DFT results

tetragonal ScB$_{4}$N$_{5}$ (No. 119) by DFT (r2SCAN) → density 3.649 g/cm³, mean distance to the nearest neighbour 1.639 Å, lattice constant a 2.679 Å, lattice constant c 20.06 Å, mean distance from the B site to its 4 nearest neighbours 1.603 Å
rhombohedral YKSeTe (No. 160) by DFT (r2SCAN) → density 4.306 g/cm³, mean distance to the nearest neighbour 3.065 Å, lattice constant a 4.338 Å, lattice constant c 23.75 Å, mean distance from the K site to its 6 nearest neighbours 3.410 Å
trigonal Ba$_{3}$P$_{2}$O$_{2}$Te$_{6}$ (No. 164) by DFT (r2SCAN) → density 4.632 g/cm³, mean distance to the nearest neighbour 2.264 Å, lattice constant a 7.982 Å, lattice constant c 8.261 Å, mean distance from the Te site to its first shell of neighbours 2.461 Å
Zr3ZnPtNiAl3 (P-6) by DFT (r2SCAN) → density 7.325 g/cm³, mean distance to the nearest neighbour 2.609 Å, lattice constant a 6.667 Å, lattice constant c 3.969 Å, mean distance from the Zn site to its 9 nearest neighbours 2.762 Å